First-principles data

Cu3Sn(001) (Pmmn)/CoAsS(120) (Pca2_1) was studied in r2SCAN+rVV10 (remark: this method failed a lab check: work of separation), where its work of interfacial separation equals 1.37 J/m². Within r2SCAN+rVV10 with HSE06 band edges, the AgGaS2(110) (I-42d)/AsS2(100) (P2_1) heterojunction is found to have a VBO (AgGaS2 relative to AsS2) of -0.10 eV and a CBO (AgGaS2 relative to AsS2) of 0.12 eV.